## aqueous conversion of [Ta(C5H8NO4)(OH)4(H2O)] (octahedral, singlet, ligand bound by 1 carboxyl O, protonated at amine N) to [Ta(C5H7NO4)(OH)3] (octahedral, singlet, ligand bound by 1 amine N and 2 carboxyl O), balanced by liquid water; ligand, in any protonation state: L-glutamate
r2SCAN-D4/SMD//B3LYP-D4 with no outer waters results
remark: not checked against measurements
standard ΔG at 25 °C: -17.5 kJ mol⁻¹